Ce1 Cs3 S6 U2 in No. 12
functional: r2SCAN+rVV10
DOS effective mass m<sub>d</sub>* of the conduction band: 1.1 m₀
electron effective density of states (Nc) at 300 K: 2.9e+19 cm^-3
energy of the next same-spin conduction band above the lowest conduction band: 0.27 eV
hole effective mass: 4.7 m₀
density of states effective mass of holes: 9.6 m₀
hole effective density of states (Nv) at 300 K: 7.5e+20 cm^-3

Mg1 N3 Pa1 Sr1 in No. 11
functional: hybrid DFT (HSE06)
calculated E<sub>g</sub>^dir: 3.17 eV
calculated band gap with SOC: 2.87 eV
calculated min. direct gap (incl. SOC): 2.93 eV